Simulation summary

Calculations on the reactant complex of the gas-phase oxidative addition Rh(acac)(CO) + HCl → RhH(acac)Cl(CO) (singlet; acac: acetylacetonate) with PBE0-D3(BJ)//ωB97X-D3(BJ) (remark: not checked against measurements) yield a H(298 K) − ΣH(free reactants, 298 K) of -79.0 kJ/mol.
With r²SCAN + T-matrix and Boltzmann transport, we obtain for Si on O's site in α-Al2O3 (R-3c) (charge +4, Si relaxed off the site, like an interstitial beside a vacancy, no free-carrier scattering, 1e20 defects/cm³, averaged over directions) (remark: this method missed its lab check on dopants that give free carriers) a lattice thermal conductivity κL at 300 K in the mass-only approximation for defect scattering of 38.7 W/m-K.
With HSE, we obtain for a Mg interstitial defect (Mg_{i}) in Al7BN8 (Cm, No. 8) (an ordered alloy) (remark: a lower state may be missing; the guest may have taken a host atom's site; the carriers may be the host's own; a charge may not be stable; this method missed its lab check on levels) a 0–0 transition energy for hole capture starting from charge state +1 of 2.89 eV, a lattice relaxation energy for hole capture by the +1 charge state of 1.36 eV, an emission peak energy for radiative hole capture in charge state +1 of 1.53 eV and a free-to-bound emission linewidth at 300 K (hole capture in charge state +1) of 0.82 eV.
With rev-vdW-DF2, we obtain for CH3I/Ti5Si3(0001) with mixed Si/Ti termination (remark: this method missed its lab check; the program warned about an electronic state; some starts fell apart, so it may be short-lived) a chemisorption or physisorption energy (negative if bound) of -1.24 eV and a formation energy w.r.t. CH4(g) + HI(g) + H2(g) of -0.58 eV.
With PBEsol ΔSCF on r²SCAN+rVV10 geometries, we obtain for a Cl atom (bonded to Mo, and to Ru of the surface; one of 4 alike) of intact adsorbed MoCl5 on clean RuAl(110) surface (coverage 1.00 per nm²) (remark: its lab check passed, but had no case like this; at best metastable, as a reacted form is lower) a Cl 2p3/2 BE (vs. EF, one-point calibration to experiment) of 198.44 eV.
Calculations on a 2-atom W cluster on β-Si3N4(0001) with 6.0 Si-H and 6.0 NH per nm² (lowest form found, including any reaction with the surface) with GGA-PBEsol (remark: the same calculation in r2SCAN+rVV10 missed its lab check; it reacts with the surface, and a lower structure may well be missing) yield an Eb = [n E_adatom/slab − E_cluster/slab − (n − 1) E_slab]/n of 1.19 eV, a formation energy per atom with respect to bulk metal of 4.05 eV and an energy released per atom on forming the adsorbed cluster from free gas-phase atoms (positive if exothermic) of 5.10 eV.
With r²SCAN, we obtain for a Zn atom (neighbours O at 1.88, 1.88, 2.11 and 2.25 Å; nearest metal Ga at 2.99 Å; 2.56 Å from the defect) at an O vacancy (charge +2; the missing O was bonded to 1 Ga and 2 Zn; nearest metals Ga at 1.8 Å, Zn at 2.6 Å, Zn at 3.0 Å, Zn at 3.3 Å and Zn at 3.5 Å) in amorphous multicomponent oxide with In, Ga and Zn cations in a mole ratio of 1:3:6 (remark: not checked against measurements; a learned potential made the glass; includes a lasting rearrangement of the glass; without the cell's charged background, about 0.2 eV higher per unit of positive charge; with the core hole its sign may differ) a ΔEB(Zn 1s, initial state) with respect to the pristine-film Zn average of 0.31 eV and a Zn 1s binding energy shift without final-state effects, relative to the same atom in the absence of the defect of 0.58 eV.
Calculations on interstitial Zr inside the layer in free-standing monolayer 1T-ZrS2 with dielectric-dependent range-separated hybrid r²SCAN (remark: such values missed their lab check) yield a (2+/+) defect level above the top of the valence band of 1.70 eV, a (2+/+) defect level below the bottom of the conduction band of 1.16 eV and a vacuum-aligned ε(+2/+1) of -5.81 eV.
Calculations on the water-solvated [Ti(SO3)(OH)2(H2O)2] complex (distorted octahedral, singlet, ligand bound by 2 O; ligand, in any protonation state: sulfite) with B3LYP-D4/C-PCM with no outer waters yield a highest harmonic vibrational frequency of 3824 cm^-1.
With r²SCAN+rVV10, we obtain for the reaction [C6H5N]H* + MoCl5 → [C6H5N]MoCl4* + HCl at a full inhibitor layer of aniline (bound by aniline → C6H6N* + H*; 1.4 per nm²) on dried a-SiO2 with strained, exposed Si sites and 1.4 free OH/nm² (1.45 nm² cell) (remark: one patch of a glass that a learned potential made; the slab has a lower form) a dTS(H–Cl), reacting atoms of 1.51 Å, a dTS(Mo–N), reacting atoms of 2.10 Å, a dTS(N–H), reacting atoms of 1.41 Å and a dTS(Mo–Cl), reacting atoms of 3.34 Å.
Calculations on the reaction Mo(PhEt)* + O* → Mo* + cyclo[C(CH2CH3)(O)CHCHCHCHCH]* on Mo(110) (PhEt: ethylbenzene) with rev-vdW-DF2 (remark: the saddle is only one stage's, and another may be higher; the barrier may be far too high, as the path may not begin at the reactant's lowest pose; DFT didn't follow the whole path) yield a breaking Mo-C bond distance at the TS of 3.29 Å, a C-O bond length in the transition state (forming bond) of 1.48 Å, a magnitude of the imaginary vibrational wavenumber at the saddle point, slab kept rigid of 45 cm^-1, a net Bader charge on the adsorbate in the activated complex of -1.73 e and a change in forward activation energy on including zero-point energy of 0.03 eV.
With r²SCAN, we obtain for a freestanding 0.64 nm thick membrane with (001) surface orientation, made of TiSi2 (Fddd, No. 70) (with a the shortest axis and c the longest, 3 atomic layers, with 5.1 Cl atoms/nm² adsorbed in an ordered layer on the top face) (remark: not checked against measurements) an energy of adsorption per chlorine atom from 1/2 Cl2, negative when bound, neglecting zero-point vibrations of -2.70 eV.
With HSE, we obtain for GaN (wurtzite), Ca content 16.7% and Ge content 16.7% of cation sites (stress-free, one quasi-random Ga32Ca8Ge8N48 cell) (remark: not checked against measurements) a low-frequency dielectric constant for E ⊥ c, clamped cell of 10.30 and a static dielectric constant parallel to c at constant strain, ε∥^S of 11.38.
With r²SCAN, we obtain for an In atom (bonded to 5 O; to 6 O without the defect; 3.77 Å from the defect) at interstitial H (charge -1; as H on metal; nearest metals Zn at 1.6 Å, Zn at 1.7 Å, Zn at 2.9 Å, Ga at 3.2 Å and In at 3.5 Å) in amorphous multicomponent oxide with In, Ga and Zn cations in a mole ratio of 1:1:4 (remark: not checked against measurements; a learned potential made the glass; usually not the lowest form at this charge; includes a lasting rearrangement of the glass; without the cell's charged background, about 0.2 eV higher per unit of positive charge; with the core hole its sign may differ) a ΔEB(In 1s, initial state) with respect to the pristine-film In average of 0.06 eV and an In 1s binding energy shift without final-state effects, relative to the same atom in the absence of the defect of 0.03 eV.
Calculations on gaseous PH(iPr) (name: hydrido(isopropyl)phosphorus) with ωB97M-V//ωB97X-D3(BJ) yield a ΔE for cation relaxation from the neutral equilibrium structure to a rearranged structure of -0.82 eV and an anion energy change on optimisation from the neutral molecule's geometry of -0.05 eV.
With r²SCAN+rVV10, we obtain for layered hexagonal (held flat) AlN with Zn on 25% of the cation sites and W on 8.33% of the cation sites (stress-free, one quasi-random Al32Zn12W4N48 cell) (remark: an electronic state is unsure) a mean net Bader charge of Al of 2.52 e, a mean net Bader charge of W of 2.46 e, a mean net Bader charge of Zn of 1.16 e and a mean net Bader charge of N of -2.18 e.
Calculations on Si-site Ca (Ca_{Si}) in sinoite (Si2ON2) with r²SCAN (remark: this charge state isn't settled) yield a Ca–O nearest-neighbour bond length for charge +4 of 2.28 Å, a displacement of Ca from the lattice site in charge state +4 of 2.91 Å, a Ca–O nearest-neighbour bond length for charge +2 of 2.10 Å, a displacement of Ca from the lattice site in charge state +2 of 3.03 Å, a Ca–O nearest-neighbour bond length for charge -1 of 2.06 Å and a displacement of Ca from the lattice site in charge state -1 of 1.00 Å.
Calculations on a Ga atom (bonded to 6 O at 1.90 to 2.24 Å) in Ga2O3 in the amorphous phase (defect-free, quenched sample 2) with r²SCAN with semicore states (remark: such values missed their lab check; a learned potential made the glass) yield a gallium-71 quadrupolar coupling C_Q of -14.7 MHz.
Calculations on a shorted capacitor of polar (Pca21) Hf0.5Zr0.5O2 (001) between W(110) electrodes (8 cation planes thick, ordered alloy, bcc W strained to fit the film, abrupt single-domain model, polarization counted from cubic fluorite, with 1/2 O removed and 1/2 N added for each outermost cation at its top interface, polarized away from the top interface) with r²SCAN+rVV10 (remark: not checked against measurements) yield a normalized out-of-plane polarization P/P_bulk in the middle of the film of 107 %.
With r²SCAN molecular dynamics, we obtain for one impact of a neutral 5 eV Ar atom on (0001)-oriented graphite (incident at 45° from the normal, on a line that passes 1.90 Å from C at the top and 1.47 Å from C at the top, slab at 0 K, depths below the host's highest atom, negative above it) (remark: one trajectory, not a mean) a projectile dNN (t = 80.6 fs) of 2.83 Å, a projectile dNN (t = 98.8 fs) of 3.11 Å, a projectile dNN (t = 117 fs) of 3.38 Å, a projectile dNN (t = 135.2 fs) of 3.73 Å and a projectile dNN (t = 153.3 fs) of 3.79 Å.
Calculations on polar orthorhombic (Pca21) HfO2 with La on 3.12% of the cation sites and Nb on 3.12% of the cation sites (stress-free, one quasi-random Hf30LaNbO64 cell, uniform polarization reversal with oxygen crossing the cation planes, through Pbcm) with r²SCAN (remark: the same calculation in r2SCAN+rVV10 missed its lab check; real films switch at far lower fields) yield an intrinsic coercive field from the maximum slope of the switching path, forward of 18.4 MV/cm and an Ec,int from the path's maximum slope, backward direction of 19.0 MV/cm.
With RPBE//rev-vdW-DF2, we obtain for the reaction cyclo[C(CHCH3)CHCHCHCH]* → cyclo[C(CH)CHCHCHCH]* + CH3* on Ni-terminated δ-Ni2Si(100) (axes b < a < c) a transition-state energy relative to the adsorbed reactant of 1.68 eV and an apparent activation energy relative to the gas-phase reactant of 0.55 eV.
With r²SCAN+rVV10, we obtain for the reaction BuSH → SBu* + H* (by S-H scission; BuSH = butanethiol) on amorphous HfO2 surface with 6.7 F atoms per nm² (1.19 nm² cell) (remark: this method missed its lab check on barriers; includes a rearrangement of the surface; one patch of a glass that a learned potential made; the slab has a lower form) an Ea from the adsorbed state of 0.85 eV.
With rev-vdW-DF2, we obtain for a 5-atom Cu cluster on Si(100)-(2×1), with one NH2 and one H on each dimer, and every NH2 on the same side of the row (lowest form found, unreacted with the surface) (remark: the same calculation in r2SCAN+rVV10 missed its lab check; an atom lies within the surface; may include a change of the surface itself; includes the cost of raising sunken adatoms to the surface; rests on an intact structure that is metastable against reacting with the surface) an Eb = [n E_adatom/slab − E_cluster/slab − (n − 1) E_slab]/n of 0.75 eV and an energy required to detach a single atom from the cluster onto the bare surface as an isolated adatom of 1.07 eV.